Within r2SCAN+rVV10, Li4Y3ScTe8 (R-3m) is found to have an yttrium 4d occupation number per atom of 1.9, a scandium 3d occupation number per atom of 1.6, an occupied Sc 3d band centre relative to the VBM of -2.08 eV, a tellurium 5s occupation number per atom of 1.7, an occupied Te 5s band centre relative to the VBM of -10.48 eV and a tellurium 5p occupation number per atom of 4.8. Within r2SCAN+rVV10, Ag2AuTe2 (C2/m) is found to have a tellurium 5p occupation number per atom of 4.5 and an occupied Te 5p band center relative to the Fermi level of -3.27 eV. Within r2SCAN, VWCrMn (F-43m) is found to have a manganese 3d occupation number per atom of 5.9 and an occupied Mn 3d band center relative to the Fermi level of -2.53 eV. Within r2SCAN, Pd4SbTe (Cmc21) is found to have a tellurium 5s occupation number per atom of 1.8, an occupied Te 5s band center relative to the Fermi level of -12.08 eV, a tellurium 5p occupation number per atom of 4.1 and an occupied Te 5p band center relative to the Fermi level of -3.91 eV. Within r2SCAN, Y2MgRh4Ga3 (P-4m2) is found to have an yttrium 4d occupation number per atom of 1.8, an occupied Y 4d band center relative to the Fermi level of -2.61 eV, a rhodium 4d occupation number per atom of 8.5, an occupied Rh 4d band center relative to the Fermi level of -2.45 eV, a gallium 4s occupation number per atom of 1.2 and an occupied Ga 4s band center relative to the Fermi level of -7.05 eV. SrLa2YSe4 (P2/m) was studied in r2SCAN+rVV10, where its lanthanum 5d occupation number per atom equals 2.2, its lanthanum 4f occupation number per atom equals 0.2, its occupied La 4f band center relative to the Fermi level equals -2.48 eV, its yttrium 4d occupation number per atom equals 2.1, its selenium 4p occupation number per atom equals 4.7 and its occupied Se 4p band center relative to the Fermi level equals -4.55 eV. Within r2SCAN+U+rVV10, CsCuCo2Cl6 (C2/c) is found to have a cesium 5p occupation number per atom of 6.0, an occupied Cs 5p band centre relative to the VBM of -8.00 eV, a copper 3d occupation number per atom of 9.8, an occupied Cu 3d band centre relative to the VBM of -0.73 eV, a cobalt 3d occupation number per atom of 7.2 and an occupied Co 3d band centre relative to the VBM of -4.69 eV. Within r2SCAN, AgMnOTe (P4/nmm) is found to have a silver 4d occupation number per atom of 9.8, an occupied Ag 4d band center relative to the Fermi level of -4.29 eV, a manganese 3d occupation number per atom of 5.1, an occupied Mn 3d band center relative to the Fermi level of -3.42 eV, an oxygen 2p occupation number per atom of 5.2 and an occupied O 2p band center relative to the Fermi level of -5.12 eV.